At the r2SCAN+rVV10 level, Na3Se2S (No. 189) shows a formation energy of -0.98 eV/atom. According to r2SCAN, Cd3PI3 (No. 36) has a shear modulus G of 9 GPa and a tensile modulus of 24 GPa.